First-principles data

Task: estimate the r2SCAN result for tetragonal Al3 Fe2 Ni1 in P4/mmm, no. 123.
Answer: enthalpy of formation -0.34 eV/atom

Q: What does r2SCAN give for monoclinic Ag2 Au1 Pd1 Si6 in P2, no. 3?
A: The enthalpy of formation is 0.20 eV/atom.

Task: estimate the PBEsol result for orthorhombic Al3 As3 In1 Sb1 in Amm2, no. 38.
Answer: enthalpy of formation -0.28 eV/atom

Q: What does r2SCAN+rVV10 give for orthorhombic Co7 Ti2 in Fmmm, no. 69 (remark: doubtful: it includes the strain energy of another functional's geometry)?
A: The enthalpy of formation is -0.17 eV/atom.

Task: estimate the HSE06 result for CdHgZn2S4 in Ama2.
Answer: enthalpy of formation -0.69 eV/atom

Q: What does HSE06 give for rhombohedral C3 O1 Zr4 in R3̄m, no. 166?
A: The enthalpy of formation is -1.47 eV/atom.

Q: What does r2SCAN give for BaSrAg2AsSb in Imm2?
A: The enthalpy of formation is -0.90 eV/atom.

Q: What does PET-MAD-S 1.6 (machine-learned potential) give for orthorhombic Hg4 S2 Se3 Zn1 in Imm2, no. 44?
A: The enthalpy of formation is -0.36 eV/atom.

Task: estimate the SevenNet-l3i5 (machine-learned potential) result for tetragonal Hf2 Sn1 V1 in P4/mmm, no. 123 (remark: doubtful: it relaxed to a cell whose proportions differ from the given one's by over 8%).
Answer: enthalpy of formation -0.16 eV/atom

Task: estimate the HSE06 result for hexagonal Au3 Ga2 Sr1 in P6/mmm, no. 191.
Answer: enthalpy of formation -0.47 eV/atom

Q: What does RPA@r2SCAN give for cubic Pt1 Ru1 Sc2 in Fm3̄m, no. 225?
A: The enthalpy of formation is -0.99 eV/atom.

Q: What does PBEsol give for orthorhombic Mn1 S1 Sc2 in Cmcm, no. 63?
A: The enthalpy of formation is -0.96 eV/atom.

Task: estimate the r2SCAN result for tetragonal Ni1 W8 in I4/mmm, no. 139.
Answer: enthalpy of formation 0.16 eV/atom

Task: estimate the SevenNet-0 (machine-learned potential) result for tetragonal Ge2 S1 Te3 Zn2 in P4/mmm, no. 123.
Answer: enthalpy of formation -0.17 eV/atom

Task: estimate the SCAN+rVV10 result for Sr4AuZn3 in Pmm2 (remark: doubtful: it includes the strain energy of another functional's geometry).
Answer: enthalpy of formation -0.40 eV/atom

Task: estimate the HSE06 result for trigonal Cs1 F6 K1 Se1 in P312, no. 149.
Answer: enthalpy of formation -2.26 eV/atom

Q: What does PBEsol give for tetragonal divanadium phosphide in I4/mcm, no. 140?
A: The enthalpy of formation is -0.76 eV/atom.

Q: What does MACE-MPA-0 (machine-learned potential) give for orthorhombic N4 V3 Zr1 in Cmmm, no. 65?
A: The enthalpy of formation is -1.14 eV/atom.

Q: What does PBEsol give for monoclinic Cd2 Hg1 O3 in C2/m, no. 12?
A: The enthalpy of formation is -0.79 eV/atom.

Task: estimate the PBEsol result for tetragonal Si2 Ta2 V1 in P4/mbm, no. 127.
Answer: enthalpy of formation -0.59 eV/atom

Experiment gives CdGeAs2 (I-42d) a formation enthalpy of -64.8 kJ/mol.
Task: estimate the AM05 result for chalcopyrite CdGeAs2 in I-42d.
Answer: enthalpy of formation -0.07 eV/atom

Q: What does r2SCAN+SOC give for tetragonal Pt1 Ru8 in I4/mmm, no. 139?
A: The enthalpy of formation is 0.07 eV/atom.

Q: What does MS0 give for rhombohedral Al4 N3 P1 in R3m, no. 160?
A: The enthalpy of formation is -1.08 eV/atom.

Task: estimate the rev-vdW-DF2 result for tetragonal Bi2 Cu2 O2 S1 Se1 in P4mm, no. 99.
Answer: enthalpy of formation -0.79 eV/atom